Computed values

We ran HSE06 on Si-site Ge (Ge_Si) in Ca₃SiO₅ (C3S) [P6₃mc, no. 186] (site fraction 1/4) and found that its calculated widest gap in the density of states around EF is 4.173 eV and its calculated gap between the highest occupied and lowest unoccupied levels is 4.173 eV.